KAgGaF6 (C2) | r2SCAN meta-GGA | net spin moment: 0.11 μ_B/atom
Ba4Ce3O10 (I4/mmm) | r2SCAN shifted to the HSE06 gap | n⊥c (λ = 589 nm): 2.04 | c-axis refractive index at 589 nm: 2.07
Au2SnBi (Pm) | r2SCAN meta-GGA | intraband plasma frequency: 7.75 eV | Fermi velocity vF (rms): 11.2 ×10⁵ m/s | product of resistivity and mean free path: 9.61 ×10⁻¹⁶ Ω m² | minimum unscreened plasma frequency: 6.98 eV | ωp,max: 8.15 eV | ρλ product along the best axis: 8.75 ×10⁻¹⁶ Ω m²
Ag2InBS4 (I-4) | r2SCAN meta-GGA | absolute value of eQV_zz/h at the boron nucleus: 0.016 MHz | highest ν_NQR(B): 0.008 MHz | electric field gradient Vzz at S: 9.79 ×10²¹ V/m² | EFG asymmetry (S): 0.88 | absolute value of eQV_zz/h at the sulfur nucleus: 16.4 MHz | highest ν_NQR(S): 9.22 MHz